formula  symmetry  theory  remark  result
F1 Na1 O6 W2  Cc, #9  r2SCAN  -  volume per atom 14 Å^3/atom
K1 O4 Pd2 Rb3  C2, #5  r2SCAN  -  heat of formation -1.1 eV per atom
Mg3 Ni1 Pt2 Sn3  Imm2, #44  r2SCAN  -  width of the hyperbolic energy window 0.00 eV; metric chroma (C*) 17; L* colour parameter 82; CIE a* 1; CIELAB b* 17; minimum plasma energy over polarizations 6.15 eV
Al1 Be1 F5  Cmc2₁, #36  r2SCAN+rVV10  -  density 2.60 g/cm3; decomposition energy (negative if stable) 18 meV atom⁻¹; atomisation energy per atom 5.45 eV per atom
Ge1 Sb4 Te4  P3̄m1, #164  r2SCAN+rVV10  -  computed E_gap 0.0 eV
avogadrite (KBF₄)  Pnma, #62  r2SCAN+rVV10  without LO-TO splitting  ω_max(Γ) 1165 1/cm
CaCl2  I41/amd  r2SCAN, harmonic  -  lowest zone-center optical phonon frequency from r2SCAN (imaginary modes shown as negative) 54 1/cm; max. phonon frequency at q = 0 (r2SCAN, without NAC) 254 1/cm; ω_min at cell-doubling q-points (r2SCAN, negative if imaginary) 26 1/cm; r²SCAN minimum phonon frequency (negative if imaginary, otherwise set to 0) 0 1/cm; highest lattice vibrational frequency from the r2SCAN meta-GGA 322 1/cm; ⟨ωph⟩ (r2SCAN) 155 1/cm
Ba1 S2 Sn1  P2₁/c, #14  r2SCAN  -  optical permittivity ε_opt 6.48